Simulation summary

Q: What does DFT-r2SCAN give for orthorhombic LuGaO₃?
A: The field gradient Vzz (Lu) is -19.4 ×10²¹ V/m², the field gradient's asymmetry (Lu) is 0.50, the quadrupole coupling size (Lu) is 1634 MHz, the highest NQR line (Lu) is 341 MHz, the field gradient Vzz (Ga) is 1.71 ×10²¹ V/m² and the field gradient's asymmetry (Ga) is 0.83.

Q: What does DFT-r2SCAN give for Tm₂Cu(SO₄)₂(TeO₃)₂ in P1̄, #2 (remark: 4f levels left out; 4f moments left out)?
A: The gap slope with pressure is 36.2 meV/GPa, the calculated gap slope with log volume is -2.22 eV, the calculated least direct gap slope with log volume is -2.11 eV, the log moment slope with log volume is -0.10 and the hydrostatic bulk modulus is 61.3 GPa.